Simulation summary

r2SCAN gives MnCrVSe4 in Cm a minimum V–Se interatomic distance of 2.48 Å, a minimum Cr–Se interatomic distance of 2.53 Å and a minimum Mn–Se interatomic distance of 2.54 Å.

r2SCAN gives NaMg3(HAsO4)2(AsO4) in C2/c a V_zz at the Na nucleus of 1.89 ×10²¹ V/m², an asymmetry parameter of the electric field gradient at Na of 0.48, a magnitude of the Na quadrupole coupling constant of 4.74 MHz, a position of the highest-frequency peak in the sodium NQR spectrum of 2.46 MHz, a V_zz at the H nucleus of 1.25 ×10²¹ V/m² and an asymmetry parameter of the electric field gradient at H of 0.41.

r2SCAN gives Nb6VGa in Pm-3 a Curie temperature (Tc) of 201 K, a mean-field ordering temperature of 288 K, a Curie–Weiss θ of 288 K and a magnon energy bandwidth of 257 meV.

r2SCAN predicts that Co4AuAl5 in P4/mmm has a formation energy per atom of -0.5 eV per atom.

r2SCAN predicts that ScHfZnAl in P4mm has a C11 of 129 GPa, a C12 of 84.0 GPa, a C13 of 93.2 GPa, a C33 of 110 GPa, a C44 of 93.8 GPa and a C66 of 86.8 GPa.

HSE06 gives Cs3YTa2O8 in P-3m1 a computed band gap of 6.0 eV.

HSE06 gives PdTcI6 in C2/m a computed band gap of 1.0 eV.

r2SCAN+U gives V2O3F3 in P1 a C24 of 17.0 GPa, a C25 of -3.6 GPa, a C26 of 6.0 GPa, a C34 of 0.0 GPa, a C35 of 0.0 GPa and a C36 of -3.4 GPa.

r2SCAN predicts that Ta2Ni3Si Laves phase has a density of states at the Fermi energy including spin-orbit interaction of 0.60 per eV per atom and a cohesive energy per atom with spin-orbit coupling (SOC) of 6.07 eV per atom.

r2SCAN+rVV10 gives C12H9ClMnN8 in P-1 a C45 of 2.3 GPa, a C46 of -1.1 GPa and a C56 of -1.6 GPa.

r2SCAN+rVV10 gives C14H15NO3 in P21 a B/G ratio of 2.65, a longitudinal wave speed c_L of 3.58 km/s, a speed of sound (transverse waves) of 1.79 km/s, a mean sound speed of 2.01 km/s, a Debye characteristic temperature of 287 K and a κ_L,min of 0.92 W/m-K.

r2SCAN+rVV10 predicts that Na2BiInBr6 in R3 has a m_n* parallel to the (001) plane of 1.5 mₑ and an electron m* (∥ c) of 1.4 mₑ.

r2SCAN predicts that HfBe in Cmcm has a bulk modulus of 122 GPa.

r2SCAN+U gives Mg2MnIrO6 in R3 a formation energy per atom of -2.0 eV per atom.

r2SCAN predicts that SrAgGe in Imm2 has an interband contribution to ε_2 at 3 eV of 14 and an interband contribution to ε_2 at 5 eV of 4.6.

r2SCAN gives WNi2Rh in Pnma an average interband contribution to Im(ε) in the 800–2500 nm range of 47.